(11-20)-oriented K3Na3Bi2 surface (P3m1, No. 156), 8.4 Å thick layer / HSEsol / electron affinity: 2.59 eV
(001)-oriented Mn3Ni2 surface (P4/mmm, No. 123), 7.6 Å thick layer / PBEsol (remark: doubtful) / net magnetic moment: 1.08 μB per atom